DFT results

V$_7$Rh (space group I4/mmm), Mo on the vanadium site (Mo$_\text{V}$) (next to 1 Rh and 13 V), substitution level 1/28; HSE12; density of states within about 0.4 eV of the Fermi level 0.611 states/eV per atom
rock-salt ZrN (space group Fm-3m), Ag substituting for Zr, 1 in 27; r2SCAN+SOC; density of states within about 0.4 eV of the Fermi level 0.285 states/eV per atom
titanous fluoride (space group Pm$\bar{3}$m), Mn on the Ti site (MnTi), substitution level 1/8; r²SCAN; density of states within about 0.4 eV of the Fermi level 0.346 states/eV per atom; spin polarisation near the Fermi level 99.95 %; net spin moment of the cell 11 μB; largest spin moment on one atom 4.372 μB
LiNiH$_3$ (space group R$\bar{3}$m); mBEEF; density of states within about 0.4 eV of the Fermi level 0.141 states/eV per atom
Y2Pd4GaSn3 (space group P-4m2), neutral Pd vacancy (site 3 of 3), 30-atom cell; HISS; density of states within about 0.4 eV of the Fermi level 0.412 states/eV per atom
Sc$_8$As$_4$S$_3$ (space group C2/m), W on the Sc site (WSc) (next to 2 As and 3 S), substitution level 1/16; r2SCAN+rVV10; density of states within about 0.4 eV of the Fermi level 0.412 states/eV per atom
Ca$_2$Mg$_6$Y (space group P6/mmm); OFR2; density of states within about 0.4 eV of the Fermi level 0.820 states/eV per atom
Ru$_3$CoRh$_2$Al$_6$ (space group Cmmm), neutral vacant Al site (VAl) (14-fold site), supercell of 36 atoms; HISS; density of states within about 0.4 eV of the Fermi level 0.322 states/eV per atom
Ti$_4$MoBi (space group C2/m); HSE; density of states within about 0.4 eV of the Fermi level 0.478 states/eV per atom
Pd$_7$SnP$_2$ (space group Fmmm), Au on the Pd site (AuPd) (12-fold site), substitution level 1/21; optPBE-vdW; density of states within about 0.4 eV of the Fermi level 0.479 states/eV per atom
Sc$_2$ZnAl$_2$ (space group P4/mbm), Ga on the Al site (GaAl), substitution level 1/16; OFR2; density of states within about 0.4 eV of the Fermi level 0.513 states/eV per atom
ordered Hf$_{0.5}$Ti$_{0.5}$N (space group I4$_1$/amd); WC; density of states within about 0.4 eV of the Fermi level 0.396 states/eV per atom
YHfNi2Al4 (space group Amm2), neutral Al-on-Hf antisite, 32-atom cell; HSE; density of states within about 0.4 eV of the Fermi level 0.264 states/eV per atom
Hf$_6$GeAs$_2$ (space group P31m), Ti on the Hf site (TiHf) (12-fold site), substitution level 1/18; HSE; density of states within about 0.4 eV of the Fermi level 0.308 states/eV per atom
A15 wolfram; SCAN; density of states within about 0.4 eV of the Fermi level 0.353 states/eV per atom
Ca2PdZn7 (space group C222), Sr substituting for Ca, 1 in 6; SOGGA (remark: doubtful); density of states within about 0.4 eV of the Fermi level 0.397 states/eV per atom
KTiF$_2$Cl$_2$ (space group P4/mmm); GGA-PBEsol; density of states within about 0.4 eV of the Fermi level 0.402 states/eV per atom; spin polarisation near the Fermi level 95.27 %; largest spin moment on one atom 0.745 μB
BaPdN (space group P4$_2$/mmc), Cl on the N site (ClN), substitution level 1/8; r2SCAN-L; density of states within about 0.4 eV of the Fermi level 0.471 states/eV per atom
Zr$_3$Mn$_8$Ga (space group P3m1), neutral vacant Mn site (VMn) (next to 6 Mn), supercell of 36 atoms; GGA-PBEsol; density of states within about 0.4 eV of the Fermi level 1.196 states/eV per atom; spin polarisation near the Fermi level 3.27 %; largest spin moment on one atom 1.665 μB
Ni2AuIn2 (space group P3m1), Ag substituting for Ni (next to 6 Au, 2 In and 3 Ni), 1 in 12; r2SCAN+SOC; density of states within about 0.4 eV of the Fermi level 0.508 states/eV per atom
ordered W$_{0.8}$Mo$_{0.2}$C (space group P$\bar{6}$m2), O on the C site (OC) (site 1 of 3), O doping level: 5%; vdW-DF2; density of states within about 0.4 eV of the Fermi level 0.132 states/eV per atom
Mg$_2$Ga (space group P$\bar{6}$2m); HSE03; density of states within about 0.4 eV of the Fermi level 0.295 states/eV per atom
YCo$_2$Ge$_2$ (space group Cmme), Pd on the Co site (PdCo) (5-fold site), substitution level 1/12; GGA-PBEsol; density of states within about 0.4 eV of the Fermi level 0.716 states/eV per atom
FeCo5 (space group R32); GGA-PBEsol; density of states within about 0.4 eV of the Fermi level 1.240 states/eV per atom; spin polarisation near the Fermi level -25.64 %; largest spin moment on one atom 2.411 μB
BaSrAu$_3$ (space group Amm2); SG4; density of states within about 0.4 eV of the Fermi level 0.443 states/eV per atom
HfPt$_4$In (space group P2$_1$/m), neutral Ar at an interstitial site (Ar$_\text{i}$), supercell of 24 atoms; r²SCAN; density of states within about 0.4 eV of the Fermi level 0.299 states/eV per atom
ScSnO$_2$ (space group R$\bar{3}$m); r2SCAN+rVV10; density of states within about 0.4 eV of the Fermi level 0.119 states/eV per atom
L12 ScGa$_3$ (space group Pm$\bar{3}$m); DFT-LDA (remark: doubtful); density of states within about 0.4 eV of the Fermi level 0.352 states/eV per atom
Nb$_4$VC$_2$N$_3$ (space group Amm2), neutral vacant Nb site (Va$_\text{Nb}$) (site 2 of 4), supercell of 50 atoms; GGA-PBEsol; density of states within about 0.4 eV of the Fermi level 0.516 states/eV per atom
BaPd3Ga4 (space group P4/mmm); r2SCAN+SOC; density of states within about 0.4 eV of the Fermi level 0.418 states/eV per atom
ScTi$_3$ (space group P6$_3$/mmc), neutral vacant Ti site (VTi), supercell of 24 atoms; GGA-PBEsol; density of states within about 0.4 eV of the Fermi level 1.369 states/eV per atom
Pd$_7$Au$_3$Zn$_2$ (space group Fmmm), Ga on the Zn site (GaZn), substitution level 1/6; vdW-DF2; density of states within about 0.4 eV of the Fermi level 0.666 states/eV per atom